First-principles data

crystal & system & method & remark & energy change on reactive adsorption of the gas-phase molecule (negative if exothermic) [eV] \\
\hline
HBr on bare alpha-Al$_2$O$_3$(1$\bar{1}$02) & coverage 0.82 per nm², reacted: split into Br (on Al) and H (on O), 1 Br-H bond opened & ωB97M-V//r2SCAN+rVV10 & not checked against measurements; other products may be lower & -2.04 \\
β-Si$_3$N$_4$(0001) with 6.0 Si-H and 6.0 NH per nm² and adsorbed O$_2$ & coverage 0.67 per nm², reacted: O2H (with H from the surface, on Si) & rev-vdW-DF2//r2SCAN+rVV10 & not checked against measurements; other products may be lower & -2.44 \\
MeOH adsorbed on GaN(0001), with three Cl for every four top Ga atoms & coverage 0.95 per nm², reacted: its O on 1 Ga, Cl came loose from the slab, and in the surface 6 Ga-Cl bonds opened and 2 Ga-Cl bonds formed & RPBE-D3//r2SCAN+rVV10 & not checked against measurements; the slab has an unscreened polarization field; other products may be lower & -0.49 \\
Cl$_2$ on the bare In$_2$O$_3$(111) surface, bixbyite structure & coverage 0.56 per nm², reacted: split into Cl (on O) and Cl (on In), 1 Cl-Cl bond opened & RPBE-D3//r2SCAN+rVV10 & not checked against measurements; other products may be lower & -1.60 \\